DFT results

* cesium bismuth tantalum oxide Cs₃Bi₂Ta₃O₁₂ (P2₁/m): r2SCAN+rVV10 magnetization M 0.00 μB per atom
* manganese platinum selenide MnPt₃Se₇ (P3̄): r2SCAN+rVV10 magnetization M 0.00 μB per atom
* gamma-Bi₂Pt: r2SCAN+D4 magnetization M 0.00 μB per atom
* hafnium titanium indium carbide HfTi₂In₂C₂ (R3̄m): DFT (r2SCAN) magnetization M 0.00 μB per atom
* CSiV₂ (P6₃/mmc): DFT (r2SCAN) magnetization M 0.00 μB per atom
* scandium arsenide Sc₅As₂ (Cmcm): DFT (r2SCAN) (remark: the magnetic order is undecided) magnetization M 0.01 μB per atom
* Ti4SiB7 (Pmmm): DFT (PBEsol) magnetization M 0.00 μB per atom
* intermetallic Ta₁₃W₆Tl (P4/nmm): DFT (PBEsol) magnetization M 0.00 μB per atom
* bismuth hafnium zirconium oxide BiHf₈Zr₇O₃₂ (P1): DFT (r2SCAN) magnetization M 0.00 μB per atom
* silver tungsten sulfide Ag₂WS₄ (I4̄2m): r2SCAN+rVV10 magnetization M 0.00 μB per atom
* ScTi2Ru3 (Cmmm): DFT (r2SCAN) magnetization M 0.00 μB per atom
* Ag5Nb8O24 (P1): DFT (r2SCAN) (remark: the magnetic order is undecided) magnetization M 0.08 μB per atom
* copper aluminum vanadium nitride CuAl₂VN₄ (I4̄2m): DFT (r2SCAN) magnetization M 0.00 μB per atom
* Mn₁₁NNiP₂₃ (P1): DFT (r2SCAN) (remark: the magnetic order is undecided) magnetization M 0.12 μB per atom
* W2Te3Se (Cmce): r2SCAN+rVV10 magnetization M 0.00 μB per atom
* Ca8As2S5 (P21/c): DFT (r2SCAN) magnetization M 0.00 μB per atom
* copper gallium oxide CuGa₃O₅ (P6̄m2): r2SCAN+U+rVV10 magnetization M 0.00 μB per atom
* gadolinium silver rhodium fluoride GdAg₁₈Rh₅F₃₆ (P1̄): DFT (r2SCAN) (remark: the magnetic order is undecided) magnetization M 0.12 μB per atom
* intermetallic Ba₂AgBi (Fm3̄m): r2SCAN+rVV10 magnetization M 0.00 μB per atom
* Al₆CdGa₃Hg₃Ir₈Pd₃ (Pmm2): DFT (PBEsol) magnetization M 0.00 μB per atom
* intermetallic WNi₆In (P3̄m1): DFT (r2SCAN) magnetization M 0.00 μB per atom
* intermetallic Ta₂₄Os₅Ir₃ (Im3̄): DFT (PBEsol) magnetization M 0.00 μB per atom
* Cu₁₆RuS₁₆Si₇Te₁₆Zn₈ (P2): r2SCANh magnetization M 0.00 μB per atom
* nickel vanadium oxide Ni₆V₂O₉ (P1̄): hybrid DFT (HSE06) magnetization M 0.00 μB per atom
* intermetallic Ti₆VZn₃Al₁₈ (R3̄): DFT (r2SCAN) (remark: the magnetic order is undecided) magnetization M 0.06 μB per atom
* strontium zinc oxide Sr₂ZnO₃ (Imm2): DFT (r2SCAN) magnetization M 0.00 μB per atom
* lutetium rhodium oxide Lu₂Rh₂O₇ (Fd3̄m): DFT (r2SCAN) magnetization M 0.18 μB per atom
* Al₃Cd₂Cu₃Se₂Te₈Zn₂ (P1): DFT (r2SCAN) magnetization M 0.00 μB per atom
* Ba₁₀LaMoP₁₂Sn₄ (P1): r2SCAN+rVV10 magnetization M 0.00 μB per atom
* B₄Cs₃Na₉O₁₂ (P1): DFT (r2SCAN) magnetization M 0.00 μB per atom
* COTi₂ (I4₁/amd): DFT (r2SCAN) magnetization M 0.00 μB per atom
* cesium cobalt oxide Cs₂CoO₂ (I4/mmm): r2SCAN+rVV10 (remark: the magnetic order is undecided) magnetization M 0.00 μB per atom